crystal & space group & case & functional & result \\
\hline
V$_4$CrMn & P4/mmm, no. 123 & (100)-plane biaxial strain: +1.2% & GGA-PBEsol & volume 12.4 Å³/atom \\
AgAlSiS$_4$ & I$\bar{4}$, no. 82 & - & PET-OMAD-S (machine-learned potential) & lowest optical phonon at the zone centre (negative if imaginary) 63.90 cm⁻¹ \\